[r2SCAN+rVV10] BaTiBi3 (space group P63/mmc): DOS within ~0.2 eV of E_F = 0.524 states/eV per atom